First-principles data

r2SCAN+rVV10 gives C4H4BrCsN2O3 [P21/c] a Br NQCC (absolute value) of 35.0 MHz and a highest ν_NQR(Br) of 19.4 MHz. r²SCAN gives monoclinic HfF₄ [#14] an elastic stiffness constant C11 of 162 GPa, an elastic stiffness constant C12 of 105 GPa, an elastic stiffness constant C13 of 73.9 GPa, an elastic stiffness constant C22 of 154 GPa, an elastic stiffness constant C23 of 81.7 GPa and an elastic stiffness constant C33 of 210 GPa. r²SCAN gives Na2PdS8O26 [P21/c] an electric field gradient (EFG) V_zz at sodium nuclei of 0.51 ×10²¹ V/m², an asymmetry parameter η of the Na EFG tensor of 0.31, a Na NQCC (absolute value) of 1.28 MHz and a highest ν_NQR(Na) of 0.652 MHz. r²SCAN gives tetragonal GaIr₂Y₃ [#123] a real relative permittivity (n² − k²) at 633 nm of -6.6 and an ε″(633 nm) of 13. r2SCAN+rVV10 gives trigonal ThNaRbBr₆ [#163] a mean Bader basin volume V_Bader of Rb of 29.6 Å^3, a mean Bader basin volume V_Bader of Na of 9.5 Å^3, a mean Bader basin volume V_Bader of Th of 21.3 Å^3 and a mean Bader basin volume V_Bader of Br of 45.2 Å^3. HSE06 gives hexagonal AuRbTe [#194] a calculated band gap in the presence of spin-orbit coupling of 0.00 eV. r²SCAN gives trigonal Np₂CdRb₃O₉ [#164] a volume of 15.8 A^3/atom. r²SCAN predicts that CaYRh2 [P4/mmm] has an ε_2 at 0.5 eV excluding the intraband (Drude) term of 22, an ε_2 at 0.75 eV excluding the intraband (Drude) term of 26, an ε_2 at 1 eV excluding the intraband (Drude) term of 34, an ε_2 at 1.25 eV excluding the intraband (Drude) term of 23, an ε_2 at 1.5 eV excluding the intraband (Drude) term of 13 and an ε_2 at 2 eV excluding the intraband (Drude) term of 9.0.